* H₃O⁺-assisted hydrolysis of Si(OH)F₂–OSiH₃ (a cluster mimicking SiO₂) at the Si–O bond in water, 6 additional explicit water molecules, 1 M etchant, associative mechanism: r²SCAN-D4/SMD//B3LYP-D4 (remark: this method missed its lab check; probably too high, as the hydronium must stay beside the bond) Gibbs free energy of the reactant complex relative to the separated reactants at 25 °C 15.4 kJ mol⁻¹, activation free energy from the separated reactants to the first transition state (Si–O bond formation) at 25 °C 44.1 kJ mol⁻¹, G(first intermediate, adduct) − G(separated reactants) at 25 °C 26.8 kJ mol⁻¹, Gibbs free energy of the second transition state (H transfer) relative to the separated reactants at 25 °C 30.2 kJ mol⁻¹, Gibbs free energy of the second intermediate (adduct) relative to the separated reactants at 25 °C 25.6 kJ mol⁻¹, ΔG(TS3, H transfer) vs. separated reactants at 25 °C 47.1 kJ mol⁻¹
* a-Ga-Zn-O (cation ratio Ga:Zn = 2:1), O atom (of a hydroxyl; neighbours Ga at 1.90 Å (which has 3 O), Zn at 1.95 Å (4 O); H at 0.988 Å; 0.99 Å from the defect) at interstitial H (charge -1; as a hydroxyl; nearest metals Ga at 2.3 Å, Zn at 2.5 Å, Ga at 2.7 Å, Zn at 2.8 Å and Ga at 2.9 Å): HSE06 ΔSCF on r²SCAN geometries (remark: a learned potential made the glass; metals trap two of the electrons; without the cell's charged background, about 0.2 eV higher per unit of positive charge) O 1s chemical shift in binding energy, referenced to the average of all O sites in the defect-free film 0.49 eV
* wurtzite AlN [P63mc], Ir on Al's site, charge -2, spin 1, about C3v symmetry: hybrid DFT (HSE06) combined contribution of all aluminum atoms to the net spin magnetisation 0.17 electrons, combined contribution of all iridium atoms to the net spin magnetisation 1.33 electrons, combined contribution of all nitrogen atoms to the net spin magnetisation 0.50 electrons
* gas-phase dissociative electron attachment e⁻ + CoCp(CO)(thf) → CoCp(thf)⁻ (as loosely held pieces) + CO, thf: tetrahydrofuran: B2GP-PLYP-D3(BJ)//ωB97X-D3(BJ) (remark: not checked against measurements; a ground state's spin is unsure; spin-contaminated) reaction threshold energy from thermochemistry at 0 K 1.04 eV